Simulation summary

Crystal & Symmetry & System & measured & Method & Result \\
\hline
Hf2Fe2IrRhAl2 & P-4m2 & - & - & r2SCAN meta-GGA & length of lattice vector a 4.337 Å; cell parameter along the c axis 6.135 Å; ρ 11.77 g/cm3; average nearest-neighbor distance 2.650 Å; average nearest-neighbor distance around Al (CN = 8) 2.656 Å \\
hexagonal Ga₅Mn₆ & P6₃/mmc & aluminum-on-gallium substitution (next to 9 Mn), 1 in 20 & - & DFT (PBEsol) & length of lattice vector a 8.074 Å; cell parameter along the c axis 4.974 Å; ⟨dNN⟩ (dopant site, 9-fold coordination) 2.587 Å; lattice volume change on a per-atom basis 0.003 % \\
hexagonal Ca₃BPO₃ & P6₃/mmc & arsenic-on-phosphorus substitution, 1 in 6 & - & r2SCAN meta-GGA & length of lattice vector a 5.055 Å; cell parameter along the c axis 11.91 Å; ⟨dNN⟩ (dopant site, 8-fold coordination) 3.140 Å; lattice volume change on a per-atom basis 0.492 % \\
tetragonal Pd₂CaGeSi & I4mm & - & - & r2SCAN meta-GGA & length of lattice vector a 4.232 Å; cell parameter along the c axis 10.04 Å; ρ 6.528 g/cm3; average nearest-neighbor distance 2.589 Å; smallest interatomic separation 2.429 Å \\
tetragonal GaPd₄Ba₂Sb₃ & P4̄m2 & - & - & r2SCAN meta-GGA & length of lattice vector a 4.704 Å; cell parameter along the c axis 10.72 Å \\
rhombohedral Sr₄N₂BrI & R3̄m & - & - & r2SCAN meta-GGA & length of lattice vector a 3.975 Å; cell parameter along the c axis 45.22 Å \\
trigonal Sn₇Nb₁₀ & P3̄1m & gallium-on-tin substitution (6-fold site), 1 in 14 & - & r2SCAN meta-GGA & length of lattice vector a 8.233 Å; cell parameter along the c axis 5.616 Å; ⟨dNN⟩ (dopant site, 6-fold coordination) 2.599 Å; lattice volume change on a per-atom basis -1.216 % \\
rhombohedral double perovskite TaBiBa₂O₆ & - & strontium-on-barium substitution, 1 in 8 & - & r2SCAN meta-GGA & length of lattice vector a 6.101 Å; cell parameter along the c axis 14.64 Å; ⟨dNN⟩ (dopant site, 3-fold coordination) 2.546 Å; lattice volume change on a per-atom basis -0.271 % \\
Sr2Mg5Si3 & P4mm & - & - & r2SCAN meta-GGA & length of lattice vector a 4.492 Å; cell parameter along the c axis 11.90 Å \\
trigonal Al₂GaN₂As & P3m1 & zinc-on-aluminum substitution (site 3 of 4), 1 in 16 & - & r2SCAN meta-GGA & length of lattice vector a 3.369 Å; cell parameter along the c axis 17.02 Å; ⟨dNN⟩ (dopant site, 4-fold coordination) 2.098 Å; lattice volume change on a per-atom basis 0.105 % \\
TiNb & I4/mmm & - & - & r2SCAN meta-GGA & length of lattice vector a 4.652 Å; cell parameter along the c axis 12.97 Å \\
6R-tantalum(IV) sulfide & R3m & - & a = 3.335, c = 35.85 Å (hR6, hexagonal cell) & rVV10 & length of lattice vector a 3.382 Å; cell parameter along the c axis 36.01 Å \\